Calculated properties

amorphous InGaZnO4 with 6.9 OH groups/nm², surface Zn atom (bonded to 3 O, and to Cl of the adsorbate; 0.8 Å below the adsorbate-free surface's top heavy atom) beside intact adsorbed AlMe2Cl, adsorption density 0.86 nm⁻² | PBEsol ΔSCF on r²SCAN+rVV10 geometries (remark: its lab check passed, but had no case like this; one small patch, and a learned potential made the glass; the surface is metastable, as it has a lower form; its calibration, in a metal, may not carry over; a bond of the surface opens) | binding energy E_b of the zinc 2p3/2 level with respect to the vacuum level of the surface without adsorbates (calibrated to one measured line) 1026.41 eV
bare Mo(110) surface, N atom (bonded to H and 2 C, and to Mo of the surface) of intact adsorbed pyrrole, adsorption density 0.89 nm⁻² | r²SCAN+rVV10 | bonded N–H distance 1.02 angstrom | bonded N–C distance 1.47 angstrom | N–Mo(surf) bond length 2.20 angstrom | z − z(top heavy atom of the adsorbate-free surface) 2.2 angstrom
α-Al2O3 (R-3c), cadmium-on-aluminum substitution, -1 charge state, 1 × 10²⁰ defects per cm³, excluding scattering by free carriers, isotropic average | PBEsol (partly with r²SCAN force constants) + T-matrix and Boltzmann transport (remark: the same calculation in r2SCAN missed its lab check on dopants that give free carriers; the defect's scattering is probably a little low; may not be converged in the phonon mesh) | lattice thermal conductivity κ_L at 300 K for a boundary mean free path of 20 nm 10.5 W/(m·K) | lattice thermal conductivity κ_L at 300 K for a boundary mean free path of 100 nm 15.8 W/(m·K) | lattice thermal conductivity κ_L at 300 K for a boundary mean free path of 1000 nm 21.9 W/(m·K)
amorphous SiO2 with 4.1 OH/nm², reaction C6H15OSi* + H* → C6H16OSi at a full inhibitor layer of (tert-butyl)(dimethylamino)dimethylsilane (bound by SiMe2(tBu)(NMe2) + H* → SiC6H15* + C2H7N; 2.1 per nm²), simulation cell cross-section 1.45 nm² | transition-state theory on r²SCAN+rVV10 (remark: this method missed its lab check on layers' densities and losses; one patch of a glass that a learned potential made; the adsorbed product is no minimum; the loss may only thin the layer; the products lie above the transition state; the slab has a lower form) | log10(r_net / s⁻¹) per site at 150 °C, competing reactions neglected -8.5 | log10(r_net / s⁻¹) per site at 250 °C, competing reactions neglected -3.1 | log10(r_net / s⁻¹) per site at 350 °C, competing reactions neglected 0.6 | log10(r_net / s⁻¹) per site at 450 °C, competing reactions neglected 3.1
adsorbate-free β-Si3N4(0001), surface N atom (bonded to 2 Si, and to C of the adsorbate; 0.3 Å below the adsorbate-free surface's top heavy atom) beside intact adsorbed acetic acid, adsorption density 0.67 nm⁻² | HSE06 ΔSCF on r²SCAN+rVV10 geometries (remark: its lab check passed, but had no case like this; the surface is metastable, as it has a lower form; at best metastable, as a reacted form is lower) | binding energy E_b of the nitrogen 1s level with respect to the vacuum level of the surface without adsorbates (calibrated to one measured line) 403.87 eV | N 1s BE shift from the substrate signal 1.21 eV
product complex of the gas-phase reaction Hf(CH3O)3Cp + Si(OH)(CH3)(OSiH3)2 → Hf(OSi(CH3)(OSiH3)2)(CH3O)2Cp + CH3OH, singlet; second reactant: a molecular model of a silanol beside a methyl; surface modeled: a low-k organosilicate | ωB97X-D3(BJ) | H-O internuclear distance for the bond formed in going from reactants to products 0.98 angstrom | H–O Mayer BO (bond made in the reaction) 0.89
gaseous MoO2Cl2, name: dichlorodioxomolybdenum | B2GP-PLYP-D3(BJ)//ωB97X-D3(BJ) (remark: not checked against measurements; spin-contaminated) | IE_v 12.54 eV
OH- and H-passivated Si(100)-2×1 with one of each per dimer, lined up on opposite sides of the dimer row, reaction O-H* + SiCl4 → O-SiCl3* + HCl (first ligand exchange), slab area 1.18 nm² per cell | r²SCAN+rVV10 (remark: so low a frequency is only rough) | transition-state ν_imag (lower bound) 95 cm⁻¹